First-principles data

With r²SCAN, we obtain for a neutral Ir-on-Sc antisite (Ir_Sc) (site 2 of 3) in Ir6Sc5Sn (C2/m, No. 12) (supercell size: 24 atoms, reference: pure elements) a defect formation energy of 3.50 eV.